First-principles data

Within transition-state theory on r2SCAN+rVV10, the reaction [C4H9S]* + Ru(EtCp)2 → EtCp* + [C4H9S]Ru(EtCp) (Ru(EtCp)2 = bis(ethylcyclopentadienyl)ruthenium) at a full inhibitor layer of butanethiol (bound by BuSH → C4H9S* + ½ H2; 5.3 per nm²), less one molecule per cell, on W(110) with a (2×1) array of threefold-coordinated O adatoms at a coverage of 0.5 ML (1.70 nm² cell, gas at 10 Pa) (remark: not checked against measurements; a lower path may exist; from a constrained structure, not a true saddle; the reference layer relaxed to a lower form; with estimated vibrations) is found to have an Arrhenius activation energy Ea with the adsorbed state as initial state, T = 250 °C of 4.66 eV, a base-10 logarithm of the Arrhenius A factor for reaction from the adsorbed precursor state in s⁻¹ at 250 °C of 13.5, a common logarithm of the forward reaction rate coefficient (per second, from the adsorbed state) at 250 °C of -31.4 and a decadic logarithm of the reaction probability per incident molecule at 250 °C of -43.2. Within RPBE//r2SCAN+rVV10, the reaction Ru(tmm)(CO)3 → Ru(tmm)(CO)2* + CO* (and then CO leaves to the gas; Ru(tmm)(CO)3 = tricarbonyl(trimethylenemethane)ruthenium) on Cu(100) carrying one Cl per two surface atoms in fourfold hollows, c(2×2) ordered (1.01 nm² cell) (remark: not checked against measurements) is found to have a ΔEr for forming the adsorbed products from the non-interacting reactants, with the surface annealed of 1.76 eV, a net reaction energy with reactants and products at infinite separation and the surface annealed of 2.13 eV and a desorption energy E_des of the gas-phase product of 0.37 eV. The reaction CH3O3S* → CH3O2S* + O* at a full inhibitor layer of methanesulfonic acid (bound by MeSO3H → CH3SO3* + ½ H2; 5.7 per nm²) on pristine Ru(0001) (1.57 nm² cell) was studied in transition-state theory on optB88-vdW//r2SCAN+rVV10 (remark: r2SCAN+rVV10 missed its lab check on layers' densities and losses; faster ways of decomposing weren't searched; the product can fall back, so it assumes a further step that takes 1 s; the products may lie far above their lowest places; with estimated vibrations), where its base-10 logarithm of the per-site net rate in s⁻¹ at 150 °C, assuming no competing reactions equals -10.2, its base-10 logarithm of the per-site net rate in s⁻¹ at 250 °C, assuming no competing reactions equals -8.0, its base-10 logarithm of the per-site net rate in s⁻¹ at 350 °C, assuming no competing reactions equals -6.4 and its base-10 logarithm of the per-site net rate in s⁻¹ at 450 °C, assuming no competing reactions equals -5.3. The reaction N-H* + Hf(OtBu)4 → N-Hf(OtBu)3* + tBuOH (Hf(OtBu)4 = tetrakis(tert-butoxo)hafnium) on NH-terminated TiN(111) (a full NH monolayer on the sites of the next N layer) (1.47 nm² cell, gas at 10 Pa) was studied in transition-state theory on optB88-vdW//r2SCAN+rVV10 (remark: r2SCAN+rVV10 missed its lab check on sticking probabilities; the saddle covers only part of the step), where its Arrhenius activation energy Ea with the adsorbed state as initial state, T = 250 °C equals 0.83 eV, its common logarithm of the forward reaction rate coefficient (per second, from the adsorbed state) at 250 °C equals 2.3, its common logarithm of the rate coefficient for the reverse process (per second) at 250 °C equals 9.7 and its decadic logarithm of the reaction probability per incident molecule at 250 °C equals -6.3.